bilayer of MoSiGeN4 (N-Si-N-Mo-N-Ge-N from the bottom) on MoSi2N4 in AbBcBbA BcCaCcB stacking, sites lettered from the bottom, anions in capitals, strained to a common lattice; HSE06 on r²SCAN+rVV10 geometries (remark: not checked against measurements); calculated band gap E_g: 2.01 eV
elementary step Al(C2H5)Cl* → AlCl* + C2H5* on RuAl(110) with mixed Al/Ru termination; r²SCAN+rVV10//rev-vdW-DF2 (remark: this method puts whole depositions too far uphill; the slab's lower magnetic state isn't used); Δ_rE for separately adsorbed species: -0.35 eV
TaSi2 (space group P6_222, hexagonal), suspended (0001)-oriented film, 1.75 nm in thickness,, 8 atomic layers, 300 K, current along [11-20]; PBEsol + non-self-consistent spin-orbit coupling on rescaled r²SCAN geometries (remark: not checked against measurements); ballistic Landauer conductance per width: 10.5 G₀/nm; ballistic Landauer conductance per cross-sectional area G/A: 0.466 ×10¹⁵ S/m²; ballistic conductance per area normalized to the bulk value: 1.25; fraction of bulk conductivity at the same constant scattering time: 0.883
amorphous In-Ga oxide (In:Ga = 1:2), Ga atom (bonded to 4 O; 1.53 Å from the defect) at an O vacancy (charge 0; the missing O was bonded to 3 Ga; nearest metals Ga at 1.5 Å, Ga at 1.6 Å, Ga at 2.6 Å, In at 3.1 Å and Ga at 3.4 Å); DFT-r2SCAN (remark: not checked against measurements; a learned potential made the glass; with the core hole its sign may differ); initial-state Ga 1s core-level shift (CLS) from the mean Ga binding energy in the defect-free film: -0.38 eV; initial-state contribution to the Ga 1s binding energy shift, referenced to the same atom with no defect present: -0.37 eV
BN (space group F-43m), C on N's site next to a vacancy of N, charge +1, spin 1/2, about Cs symmetry, nucleus: B with 3 N at 1.48 to 1.49 Å, 2.92 Å from the atom with the most spin, mean of 2 alike; DD-PBE0 on HSE06 geometries; isotropic ¹¹B hyperfine coupling constant: 15.9 MHz; ¹¹B anisotropic hyperfine constant b (A∥ = a + 2b): 10.4 MHz; ¹¹B quadrupolar coupling constant C_Q: 3.57 MHz; local spin population from Voronoi analysis: 0.183 electrons
baddeleyite (ZrO2), substitutional Cl impurity at the O site adjacent to a substitutional Ga impurity at the Zr site, charge -2, on the O site with 3 Zr at 2.05 to 2.16 Å; DFT-r2SCAN; net atomic charge from Bader analysis for one O atom 3.8 Å from the center of the defect: -1.30 e; net atomic charge from Bader analysis for one O atom 3.9 Å from the center of the defect: -1.36 e; net atomic charge from Bader analysis for one Zr atom 4.4 Å from the center of the defect: 2.67 e; net atomic charge from Bader analysis for one Zr atom 5.0 Å from the center of the defect: 2.65 e
Rh (space group Fm-3m, cubic), interstitial carbon paired with off-centre substitutional fluorine on the rhodium site, 108-site supercell, 4.62 Å apart, sharing no host neighbours, C beside 6 Rh, F beside 3 Rh; DFT-r2SCAN; relaxation volume difference ΔΩ_rel (pair minus sum of isolated defects): -0.5 Å^3; largest displacement among the host lattice atoms: 0.17 angstrom; net Bader charge of carbon: -0.55 e; shortest carbon-rhodium distance: 2.00 angstrom; net Bader charge of fluorine: -0.69 e; shortest fluorine-rhodium distance: 2.31 angstrom
HfZrO4 (space group P21), Ba on Zr's site, an ordered alloy, with the pure elements as reservoirs; DFT-HSE06 (remark: a hybrid suits this metal reservoir poorly; not checked against measurements); defect formation energy E^f for a mid-gap Fermi level: 5.89 eV; energetically most favorable charge state, Fermi level halfway between VBM and CBM: -2 e; formation energy E_f of the defect with charge 0 for a Fermi level at the top of the valence band: 8.47 eV; formation energy E_f of the defect with charge -2 for a Fermi level at the top of the valence band: 11.63 eV